We ran r²SCAN on the (100) face of tetragonal Cs2TlCl5 (space group I4mm, no. 107) (11.6 Å slab) and found that its surface energy σ is 0.11 J/m^2. When the (100) face of tetragonal LaFeSn3 (space group I4mm, no. 107) (7.0 Å slab) is calculated with GGA-PBEsol, the surface energy σ is 1.00 J/m^2. We ran GGA-PBEsol on the (010) face of monoclinic Ba3LaS4 (space group P2/c, no. 13) (8.7 Å slab) and found that its surface energy σ is 0.68 J/m^2. When the (101) surface of Hf5Ru4Zn (space group P4/mmm) (12.6 Å film) is calculated with r2SCAN+SOC (remark: doubtful: it includes the strain energy of another functional's geometry), the surface energy σ is 2.81 J/m^2. When the (100) surface of TaMo (space group P4/nmm) (9.6 Å film) is calculated with vdW-DF3-opt1 (remark: doubtful: it includes the strain energy of another functional's geometry), the surface energy σ is 3.61 J/m^2. When the (11-20) surface of NiAgCu2 (space group R-3m) (3.9 Å film) is calculated with DFT-LDA (remark: doubtful: it includes the strain energy of another functional's geometry), the surface energy σ is 2.24 J/m^2. We ran HSE on the (001) surface of Pd6Au5Ag (space group P2/m) (6.9 Å film) (remark: doubtful: it includes the strain energy of another functional's geometry) and found that its surface energy σ is 1.07 J/m^2. We ran r2SCAN+D3(BJ)-ATM+SOC on the (001) face of orthorhombic Sc3Se (space group Cmcm, no. 63) (12.7 Å slab) and found that its surface energy σ is 1.68 J/m^2. We ran r2SCAN+rVV10 on the (11-20) face of rhombohedral ZnAlAsS (space group R3m, no. 160) (5.9 Å slab) (remark: doubtful: it includes the strain energy of another functional's geometry) and found that its surface energy σ is 0.83 J/m^2. When the (11-20) face of hexagonal Mg4Rh2SnGe (space group P-6m2, no. 187) (11.0 Å slab) is calculated with HSE (remark: doubtful: it includes the strain energy of another functional's geometry), the surface energy σ is 1.14 J/m^2. When the (100) face of tetragonal BaNiRuGe2 (space group I-4m2, no. 119) (4.0 Å slab) is calculated with r²SCAN, the surface energy σ is 1.22 J/m^2. When the (010) face of monoclinic Ge9C (space group Cm, no. 8) (5.8 Å slab) is calculated with HSE (remark: doubtful: it includes the strain energy of another functional's geometry), the surface energy σ is 1.03 J/m^2. When the (100) face of tetragonal BaIrGe (space group P4/nmm, no. 129) (6.3 Å slab) is calculated with DFT-LDA (remark: doubtful: it includes the strain energy of another functional's geometry), the surface energy σ is 0.98 J/m^2. We ran HSE on the (10-10) face of rhombohedral TaMo7 (space group R-3m, no. 166) (5.1 Å slab) (remark: doubtful: it includes the strain energy of another functional's geometry) and found that its surface energy σ is 3.32 J/m^2. We ran PET-OMat-S (machine-learned potential) on the (001) surface of Y3Fe4Ga4 (space group I-43m) (7.3 Å film) and found that its surface energy σ is 1.43 J/m^2. When the (100) face of tetragonal Ti4N3 (space group I4/mmm, no. 139) (4.2 Å slab) is calculated with r2SCAN+D3(BJ), the surface energy σ is 2.03 J/m^2. We ran r²SCAN on the (110) surface of Hf3Zr2C5 (space group I4/mmm) (6.9 Å film) and found that its surface energy σ is 1.83 J/m^2. When the (010) face of monoclinic SrMg3SnN4 (space group Cm, no. 8) (5.2 Å slab) is calculated with optPBE-vdW (remark: doubtful: it includes the strain energy of another functional's geometry), the surface energy σ is 1.63 J/m^2. We ran SG4 on the (110) face of tetragonal Y2PtAl (space group P4/mmm, no. 123) (10.0 Å slab) (remark: doubtful: it includes the strain energy of another functional's geometry) and found that its surface energy σ is 1.30 J/m^2. When the (100) face of orthorhombic RuIr5 (space group Cmmm, no. 65) (3.8 Å slab) is calculated with DFT-LDA (remark: doubtful: it includes the strain energy of another functional's geometry), the surface energy σ is 4.00 J/m^2. When the (001) surface of SnGeO4 (space group C2/m) (22.3 Å film) is calculated with HSE, the surface energy σ is 0.55 J/m^2. When the (311) face of Cu3Au-type TiPt3 (3.5 Å slab) is calculated with MEAM (force field), the surface energy σ is 2.47 J/m^2. We ran MEAM (force field) on the (110) face of tetragonal Co2Pt3 (space group I4/mmm, no. 139) (7.6 Å slab) and found that its surface energy σ is 2.33 J/m^2. When the (100) face of orthorhombic BaMnN3 (space group Cmcm, no. 63) (4.2 Å slab) is calculated with r²SCAN, the surface energy σ is 0.92 J/m^2.